Calculated properties

Within optB88-vdW//rev-vdW-DF2, adsorbed MoI₄ on the Si-terminated (110) surface of Mo₃Si at a preadsorbed Si coverage of 8.9 atoms nm⁻² (A = 1.35 nm²) (remark: the same calculation in rev-vdW-DF2 missed its lab check on clean surfaces) is found to have an adsorption energy (negative if bound) of -2.70 eV.
The removal of one surface atom as H2O(g) on amorphous HfO2 with 6.7 OH per nm², after adsorbing 1.7 HCl per nm² (1.20 nm² cell) was studied in r2SCAN+rVV10 (remark: not checked against measurements; a rebuilt layer, which a real surface needn't reach; an upper bound; one patch of a glass that a learned potential made), where its removal energy (at the easiest site found, with any ligands taken from the surface) equals 1.69 eV.
gaseous NbEtF4 (name: ethyltetrafluoroniobium) was studied in binary-encounter-Bethe (BEB) theory on G0W0 levels//ωB97X-D3(BJ) (remark: not checked against measurements), where its electron-impact ionization rate coefficient (Maxwellian electrons, kT = 2 eV) equals 1e-16 m³/s, its electron-impact ionization rate coefficient (Maxwellian electrons, kT = 3 eV) equals 1.2e-15 m³/s, its electron-impact ionization rate coefficient (Maxwellian electrons, kT = 5 eV) equals 1.1e-14 m³/s and its electron-impact ionization rate coefficient (Maxwellian electrons, kT = 10 eV) equals 7.3e-14 m³/s.
Within r2SCAN+rVV10//rev-vdW-DF2, the reaction Zr(N(CH3)2)4(g) + Si2H6(g) → ZrSi2(s) + 4 CH3NCH2(g) + 5 H2(g) (remark: this method missed its lab check, putting depositions too far uphill) is found to have an electronic reaction energy of 4.65 eV, a reaction free energy with each gas at 1 bar (200 °C) of -0.30 eV, a reaction free energy with each gas at 1 bar (300 °C) of -1.17 eV and a reaction free energy with each gas at 1 bar (400 °C) of -2.04 eV.
Within HSE06 on r2SCAN+rVV10 geometries, monoclinic (P21/c) ZrO2 with Al on 12.5% of the cation sites and compensating vacancies on 3.12% of the O sites, with the dopants filling adjacent cation planes in turn, normal to the polar phase's b axis (stress-free, Zr28Al4O62 cell) (remark: not checked against measurements; the polar phase is strongly distorted; the monoclinic phase is strongly distorted) is found to have a highest filled level relative to the polar Pca21 phase's (aligned at the anions) of 0.02 eV and a lowest empty level relative to the polar Pca21 phase's (aligned at the anions) of 0.13 eV.
Within BEEF-vdW on rev-vdW-DF2 geometries, an ordered monolayer of the phosphonic acid C18H39O3P (R-PO(OH)2 → RPO3H* + ½ H2, R = octadecyl) on bare Rh(111) substrate (coverage 4.02 molecules nm⁻², 1 per surface cell) (remark: this kind of calculation missed its lab check; such changes were mostly too negative) is found to have a change in work function on coating of -1.62 eV.
The V(W)-Hᵢ complex in 2H-WSe₂ (2H polytype, at the measured lattice, charge +1, atom: Se with 2 W at 2.46 to 2.55 Å, 2.6 Å from the defect) was studied in r2SCAN ΔSCF (remark: such values missed their lab check, which had only other elements; the ground state's spin is unsure; less sure, as charge may have moved towards the hole), where its core-level Se 3d binding-energy shift (relative to the perfect crystal) equals -0.76 eV and its final-state (screening) part of the Se 3d shift (relative to the perfect crystal) equals -0.37 eV.
the reaction Ti(CH3)2Cp2(g) + 1/2 Si2Cl6(g) + 11/2 H2(g) → TiSi(s) + 6 C2H4(g) + 3 HCl(g) was studied in optB88-vdW//rev-vdW-DF2 (remark: this method missed its lab check, putting depositions too far uphill), where its electronic reaction energy equals 3.48 eV, its reaction free energy with each gas at 1 bar (200 °C) equals 1.75 eV, its reaction free energy with each gas at 1 bar (300 °C) equals 1.30 eV and its reaction free energy with each gas at 1 bar (400 °C) equals 0.87 eV.
A surface O atom (bonded to 2 Al, and to Zr of the adsorbate; 0.2 Å above the adsorbate-free surface's top heavy atom; one of 2 alike) beside intact adsorbed ZrCl4 on clean a-Al₂O₃ slab (coverage 0.90 × 10¹⁴ cm⁻²) was studied in HSE06 ΔSCF on r2SCAN+rVV10 geometries (remark: its lab check passed, but had no case like this; one small patch, and a learned potential made the glass; at best metastable, as a reacted form is lower), where its core-level O 1s binding energy (from the vacuum level of the adsorbate-free surface, calibrated to one measured line) equals 536.70 eV and its core-level O 1s binding-energy shift (relative to the substrate's own line) equals -0.13 eV.
Within rev-vdW-DF2, the reaction Ti(CH3CH(CH3)O)3(CH3C(CH3)O)* → Ti(CH3CH(CH3)O)3* + CH3C(CH3)O* on Si/Ti-terminated Ti5Si3(0001) (remark: the program warned about an electronic state) is found to have a Ti-O distance in the transition state (breaking bond) of 2.27 Å, a magnitude of the transition state's imaginary frequency (rigid slab) of 56 cm-1, a net Bader charge on the adsorbate in the transition state of -1.09 e and a zero-point correction to the forward barrier of -0.06 eV.
Within HSE06 on r2SCAN geometries, Ni substituting for Al at a c-type threading screw dislocation (TSD) in AlN (P6₃mc) (Burgers vector b = [0001], ξ ∥ [0001], most stable core structure found, defect spacing of 10.0 Å along the dislocation line) (remark: the same calculation in r2SCAN missed its lab check in Si) is found to have a binding energy to the dislocation (positive if they attract, Fermi level 1.8 eV above the valence band) of 2.86 eV and a binding energy to the dislocation (positive if they attract, Fermi level 3.94 eV above the valence band) of 2.21 eV.
Within rev-vdW-DF2, a 4-atom Mg cluster on bare β-Si3N4(0001) (lowest form found, unreacted with the surface) (remark: the same calculation in r2SCAN+rVV10 missed its lab check; the intact adatom is only metastable; the surface is metastable, as it has a lower form) is found to have a binding energy per atom against isolated adatoms (positive if bound) of 0.09 eV.
Within DD-RSH-CAM, Ptᵢ in cubic La₂O₃ (Ia3̄) (remark: a lower state may be missing; spin-orbit coupling matters here, and is left out; less sure for a partly filled d or f shell; r2SCAN misplaces the host's 4f levels; an unsure finite-size correction; the carriers may be the host's own; a charge may not be stable; the host's gap may be too wide; this method missed its lab check) is found to have a transition level above valence band (+5/+4) of 0.30 eV and a transition level below conduction band (+5/+4) of 5.91 eV.
Within DFT-r2SCAN, an In atom (with a share of the trapped electrons; neighbours O at 2.24, 2.25, 2.27 and 2.28 Å; nearest metal In at 2.95 Å; 5.06 Å from the defect) at interstitial H (charge -1; as a hydroxyl; nearest metals Ga at 2.4 Å, Ga at 2.7 Å, In at 2.7 Å, Ga at 2.8 Å and In at 3.2 Å) in amorphous In-Ga-O with In:Ga = 1:5 (remark: such values missed their lab check, which had only other elements; a learned potential made the glass; it may ionize in a larger cell; metals trap two of the electrons, and in HSE06 such forms are almost never as stable as charge +1) is found to have a quadrupole coupling C_Q of ¹¹⁵In of 332 MHz and a field-gradient asymmetry η of 0.64.
the reaction Hf(MeCp)2(NH2)* → Hf(MeCp)2(NH)* + H* on Hf/N-terminated HfN(100) was studied in harmonic transition-state theory on RPBE//rev-vdW-DF2, where its log10 of the forward rate constant in s⁻¹ (200 °C) equals 0.3, its log10 of the forward rate constant in s⁻¹ (300 °C) equals 2.6 and its log10 of the forward rate constant in s⁻¹ (400 °C) equals 4.2.
Within transition-state theory on HSE06-D3(BJ)//r2SCAN+rVV10, the reaction Ga(C2H5)3(g) → Ga(C2H5)2* + C2H5* (dissociative adsorption; Ga(C2H5)2 goes to the N atom and C2H5 to the In atom) at two bonded surface atoms (bare In and bare N) on clean (112̄0) surface of InN (surface supercell of 1.40 nm²) (remark: r2SCAN+rVV10 missed its lab check on barriers) is found to have a log10 of the rate constant of crossing the barrier in s⁻¹ (from the adsorbed state, 400 °C) of 10.9, a log10 of the rate constant of crossing the barrier in s⁻¹ (from the adsorbed state, 550 °C) of 11.2 and a log10 of the rate constant of crossing the barrier in s⁻¹ (from the adsorbed state, 700 °C) of 11.5.
Within harmonic transition-state theory on RPBE//rev-vdW-DF2, the reaction Ni(iPr-amd)2* → Ni(iPr-amd)* + iPr-amd* on Al/Ni-terminated NiAl(110) precovered with 8.5 H per nm² (1.64 nm² cell, iPr-amd: N,N'-diisopropylacetamidinate) (remark: the barrier may be far too high, as the path may not begin at the reactant's lowest pose; the surface itself rearranges; DFT didn't follow the whole path; may be too fast, as any rise to the separated fragments isn't counted; the reactant is unbound in this method, so this means little) is found to have a log10 of the forward rate constant in s⁻¹ (200 °C) of 9.4, a log10 of the forward rate constant in s⁻¹ (300 °C) of 10.0 and a log10 of the forward rate constant in s⁻¹ (400 °C) of 10.3.
Ho-substituted Pbca HfO₂ (antipolar orthorhombic), Ho/(all cations) = 18.8%, compensating O vacancy site fraction = 4.69% (σ = 0, single SQS configuration, Hf₂₆Ho₆O₆₁) was studied in HSE06 on r2SCAN+rVV10 geometries (remark: not checked against measurements; a more distorted form of the stress-free antipolar phase is lower; 4f levels left out), where its calculated band gap (counting any defect levels) equals 5.6 eV.
gallium and lutetium co-doped zinc blende AlN, 16.7 at.% Ga and 16.7 at.% Lu on the cation sublattice (σ = 0, single SQS configuration, Al₃₂Ga₈Lu₈N₄₈) was studied in r2SCAN+rVV10, where its effective coordination number of N equals 3.8 and its mean bond length of N equals 1.934 Å.
The band of the bend of CH bonded to two C and Ru (mixed with the C-C stretch of CH bonded to two C and Ru; the 5th highest in wavenumber of 7 such; 2 modes per cell) at the reacting site after the step RuCp2 → Ru(C5H5)* + C5H5* on Ru(0001), with a quarter layer of O in hcp hollows (2×2) (1.0 nm² cell) was studied in r2SCAN+rVV10 (remark: not checked against measurements; the product may have lower forms), where its infrared intensity (per cell, field normal to the surface) equals 0.1 km/mol.
The Si(Hf)-V(O) complex in ZrHfO₄ (Pc) (polar orthorhombic phase, Hf and Zr in alternate (001) planes, charge 0, at a 3-fold site of O, C1 symmetry, atom: the defect's Si, with 3 O and 1 Hf as neighbours) was studied in RPBE at r2SCAN's lattice (remark: the structure may be metastable in r2SCAN), where its single-atom (Einstein) wavenumber (stiffest axis, with all other atoms held) equals 482 cm-1.
Within DFT-r2SCAN, monoclinic (P21/c) Hf0.5Zr0.5O2 with Ba on 3.12% of the cation sites and compensating vacancies on 1.56% of the O sites (clamped to the polar phase's (001) plane at -3% biaxial strain, in its own lowest orientation, one quasi-random Zr16Hf15BaO63 cell) (remark: not checked against measurements) is found to have an energy relative to the polar Pca21 film of -30.8 meV per formula unit.
Within DD-PBE0 on HSE06 geometries, the Al(C)-Al(C) complex in cubic diamond (C) (charge +1, spin 1/2, about Cs symmetry, nucleus: C with 3 C at 1.49 to 1.63 Å and 2 Al at 1.79 to 2.26 Å, 4.17 Å from the atom with the most spin) is found to have an isotropic ¹³C hyperfine coupling a of 8.64 MHz, an axial ¹³C hyperfine coupling b (A∥ = a + 2b) of 4.51 MHz and a net spin on the atom (in its Voronoi cell) of 0.034 electrons.
the oxidative attack of aqueous HO₂⁻ on the Si–Sn bond of the SiH₂(OH)–SnH₃ cluster model of SiGeSn (3 more waters included explicitly, 1 mol dm⁻³ etchant, oxidation proceeds stepwise) was studied in LC-ωPBE-D3(BJ)/SMD//B3LYP-D4 (remark: this method missed its lab check), where its Gibbs energy of the intermediate relative to the separated reactants (adduct, 25 °C) equals 11.0 kJ/mol and its Gibbs energy of the second transition state relative to the separated reactants (Sn-O forms, Si-Sn breaks, O-O breaks and H transfer, 25 °C) equals 31.6 kJ/mol.